Simulation summary

Formula	Symmetry	System	Method	Remark	Net moment [μB/atom]
MnCoBi3	Cmmm	-	AM05	-	0.78
FeTaNbO6	Cm, No. 8	++− spin pattern	PBEsol+U	-	0.15
Cr2AuSe4	Fd-3m, No. 227	-	HSE	-	0.77
CoNi4Cu3	Cmmm, No. 65	in the unit cell of CoNi4Ag3	LDA	-	0.48
Ta5VCo10	Immm	+1.5% biaxial strain in the (001) plane	GGA-PBEsol	-	0.10
Mn4FePtNi4	P4/m	-	PBEsol+SOC	-	2.04
UFe4Si4	I4/m	+3.6% biaxial strain in the (001) plane	HSE	not the ground state	0.45
Ca6VSO7	F-43m, No. 216	-	LDA	-	0.07
Ni5Cu7	P3m1, No. 156	(0001) biaxial strain, ε = +1.2%	GGA-PBEsol	-	0.15
UCuGa	P-62m, No. 189	-	GAM	doubtful: it relaxed to a cell whose proportions differ from the given one's by over 8%	1.03
Eu2Pd2Al	Fdd2, No. 43	-	GGA-PBEsol	-	2.78
Hf4Ir2Co	R-3m, No. 166	-	GGA-PBEsol	-	0.11